DFT results

When Be3MgPo4 (P-43m) is calculated with HSE06, the Debye temperature ΘD from the average sound velocity is 208.1 K.
We ran r2SCAN on Ca2Al3Se6 (C2/m) and found that its Debye temperature ΘD from the average sound velocity is 295.1 K.
When Rb5Cl4I (C2/m) is calculated with PBEsol, the Debye temperature ΘD from the average sound velocity is 155.5 K.
When AlZnTi2 (P4/mmm) is calculated with PBEsol, the Debye temperature ΘD from the average sound velocity is 450.1 K.
When Sc2AlN3 (C2/m) is calculated with r2SCAN, the Debye temperature ΘD from the average sound velocity is 923.7 K.
We ran r2SCAN on PtTi5 (P2/m) and found that its Debye temperature ΘD from the average sound velocity is 324.4 K.
We ran SOGGA on Al2PtRh (P4/mmm) and found that its Debye temperature ΘD from the average sound velocity is 424.1 K.
When Tl4In3GaC6 (Pm) is calculated with PET-MAD-S 1.6 (machine-learned potential), the Debye temperature ΘD from the average sound velocity is 254.6 K.